TASK on r2SCAN+rVV10 geometries predicts that Ge-doped 2H-MoSe2 (P63/mmc) with 2.08% of Se sites substituted (6.7×10²⁰ cm⁻³) (layered bulk, neutral dopants in a periodic supercell, undoped r2SCAN+rVV10 lattice parameters, without SOC) (remark: not checked against measurements) has a calculated Ē(Ge p, gap) − E_V of 0.61 eV, a calculated minimum energy of the Ge p in-gap band above the VBM of 0.55 eV, a calculated upper edge of the Ge p gap level relative to the VBM of 0.72 eV, an occupation of the in-gap Ge p state of 0.0 % and a germanium share of the germanium p level in the band gap of 29 %.

LAK on r2SCAN geometries predicts that an O atom (bonded to 1 In and 3 Zn; 3.23 Å from the defect) at an O vacancy holding one H (charge +1; as H on metal; the missing O was bonded to 2 In, 1 Ga and 1 Zn; nearest metals Zn at 2.0 Å, In at 2.2 Å, In at 2.3 Å, Ga at 2.5 Å and In at 3.3 Å) in In-Ga-Zn oxide (amorphous, 1:2:1 metal atomic ratio) (remark: such values missed their lab check; a learned potential made the glass; the sign means little, as η is near 1) has a C_Q (e²qQ/h) of ¹⁷O of 2.11 MHz.